Simulation summary

K$_{3}$Co(CN)$_{6}$ (No. 14) / r²SCAN / mean Bader charge (K) 0.89 e / mean Bader charge (Co) 1.01 e / mean Bader charge (C) 0.86 e / mean Bader charge (N) -1.47 e
C$_{18}$H$_{20}$O$_{8}$P$_{2}$Pb (No. 5) / r2SCAN+rVV10 / mean Bader basin volume (Pb) 23.6 Å³ / mean Bader basin volume (H) 5.8 Å³ / mean Bader basin volume (C) 10.4 Å³ / mean Bader basin volume (P) 4.1 Å³ / mean Bader basin volume (O) 17.0 Å³
LiTlSnBr$_{6}$ (No. 163) / r2SCAN+rVV10 shifted to the HSE06 gap / calculated onset above band gap 0.16 eV / onset of direct absorption at 10 per μm 2.58 eV / direct absorption at 589 nm 0.00 per μm / efficiency of an ideal solar cell 0.5 μm thick by direct absorption 14.0 %
TiTaNb$_{4}$ (No. 12) / r²SCAN / quadrupole coupling size (Ta) 292 MHz / highest NQR line (Ta) 62.2 MHz
YPd$_{4}$Au$_{2}$ (No. 139) / r²SCAN / mean interband ε2 from 800 to 2500 nm 42
Cs$_{3}$NaIrO$_{4}$ (No. 15) / r²SCAN / mean Bader basin volume (Cs) 35.6 Å³ / mean Bader basin volume (Na) 9.1 Å³ / mean Bader basin volume (Ir) 21.6 Å³ / mean Bader basin volume (O) 16.8 Å³
Y$_{2}$FeZnC (No. 123) / r²SCAN / resistivity times mean free path along worst axis 34.2 ×10⁻¹⁶ Ω m²
Ba2PdScO6 (Fm-3m) / r²SCAN / highest NQR line (O) 2.11 MHz
Cu(H$_{2}$PO$_{2}$)$_{2}$ (No. 61) / r2SCAN+rVV10 / electron mass (along b) 9.2 m_e / electron mass (along a) 19 m_e
K$_{2}$YbP$_{4}$O$_{12}$ (No. 82) / HSE06 / calculated band gap 2.46 eV
Zr$_{3}$NiPd$_{3}$As$_{4}$ (No. 6) / r²SCAN / field gradient Vzz (Ni) 1.21 ×10²¹ V/m² / field gradient's asymmetry (Ni) 0.01 / quadrupole coupling size (Ni) 4.75 MHz / highest NQR line (Ni) 2.37 MHz
Cs$_{3}$CdCl$_{5}$ (No. 140) / r²SCAN / r2SCAN gap without the coupling 4.19 eV
Li$_{3}$Rh$_{2}$Al$_{4}$ (No. 164) / r²SCAN / interband ε2 (0.5 eV) 64 / interband ε2 (0.75 eV) 38 / interband ε2 (1 eV) 19 / interband ε2 (1.25 eV) 12 / interband ε2 (1.5 eV) 9.2 / interband ε2 (2 eV) 7.1
Tm$_{3}$Au$_{3}$Sb$_{4}$ (No. 220) / r²SCAN / shear modulus 43.2 GPa / Young's modulus 112 GPa / Poisson ratio 0.29 / density 11.1 g/cm³ / hydrostatic bulk modulus 90.3 GPa / universal anisotropy index 0.00
Ba4Re6O19 (I23) / r²SCAN / magnetic moment 0.00 μB/atom
Nb$_{2}$Ru$_{3}$Pd$_{3}$ (No. 47) / r²SCAN / permittivity at 633 nm (ε1) -0.65 / permittivity at 633 nm (ε2) 44
CaLaIn (P3m1) / r²SCAN / permittivity at 633 nm (ε1) -3.5 / permittivity at 633 nm (ε2) 18
Hg2TeSe (I-42d) / r2SCAN+rVV10 / states at the Fermi level 0.006 per eV per atom
Y3CoC4 (Immm) / r²SCAN / electrons per atom (filled shells, Y 4d) 2.0 / band centre from the Fermi level (filled shells, Y 4d) -3.20 eV / electrons per atom (filled shells, Co 3d) 7.6 / band centre from the Fermi level (filled shells, Co 3d) -2.23 eV / electrons per atom (filled shells, C 2p) 3.2 / band centre from the Fermi level (filled shells, C 2p) -4.43 eV
Ta9NbSeS3 (P4mm) / r2SCAN+rVV10 / states at Fermi level with spin-orbit coupling 0.46 per eV per atom
Ba$_{2}$Ag$_{4}$Ga$_{3}$Sn (No. 115) / r²SCAN / states at Fermi level with spin-orbit coupling 0.58 per eV per atom
K$_{2}$Dy$_{4}$Cu$_{4}$S$_{9}$ (No. 12) / r²SCAN / elastic constant (C46) 0.2 GPa
CuMg$_{2}$F$_{6}$ (No. 64) / r2SCAN+U / quadrupole coupling size (Mg) 7.72 MHz / highest NQR line (Mg) 2.25 MHz
Pd4Au3Sb2 (C2/m) / r²SCAN / field gradient Vzz (Sb) 13.4 ×10²¹ V/m² / field gradient's asymmetry (Sb) 0.01 / quadrupole coupling size (Sb) 177 MHz / highest NQR line (Sb) 53.0 MHz